First-principles data

SrCu2Se2 in C2/c by HSE06 (remark: doubtful: it includes the strain energy of another functional's geometry) => E_form -1.0 eV atom⁻¹
cubic CaRuO3 by r2SCAN+rVV10 => E_form -2.0 eV atom⁻¹
MnGaAl3 in Imma, #74 by optPBE-vdW (remark: doubtful: it includes the strain energy of another functional's geometry) => E_form -0.1 eV atom⁻¹
GaB4N2P3 in R3m by rev-vdW-DF2 => E_form -0.2 eV atom⁻¹
NbRuO4 in Cmmm, #65 by RPA@r2SCAN => E_form -1.9 eV atom⁻¹
ZrNi2Al5 in I4/mmm, #139 by SOGGA => E_form -0.6 eV atom⁻¹
SnGe5Pb2 in Pmm2 by PBEsol+SOC (remark: doubtful: it includes the strain energy of another functional's geometry) => E_form 0.2 eV atom⁻¹
ordered InAs0.25Sb0.75 in I-42m, #121 by PBEsol => E_form -0.1 eV atom⁻¹
CeNi in Cmcm, #63 by optB86b-vdW => E_form -0.3 eV atom⁻¹; vs expt.: formation enthalpy = -60.6 kJ/mol (CrB type)
Nb5Sn in Cmmm, #65 by BEEF-vdW => E_form -0.1 eV atom⁻¹
LaCeCu2Si2 in P-3m1 by HSE06 (remark: doubtful: it includes the strain energy of another functional's geometry) => E_form -0.8 eV atom⁻¹
NaGaAs in C2/m, #12 by PBEsol => E_form -0.4 eV atom⁻¹
ordered CuAsSe0.5S0.5 in Pc, #7 by rev-vdW-DF2 => E_form -0.1 eV atom⁻¹
ordered Hf0.6Zr0.4Se1.4Te0.6 in P3m1, #156 by vdW-DF-C09 (remark: doubtful: it includes the strain energy of another functional's geometry) => E_form -1.2 eV atom⁻¹
Sc5Pt4Hg in P4/mmm, #123 by MS-PBEl (remark: doubtful: it includes the strain energy of another functional's geometry) => E_form -1.1 eV atom⁻¹
GaAl4PAs4 in Imm2 by PBEsol => E_form -0.4 eV atom⁻¹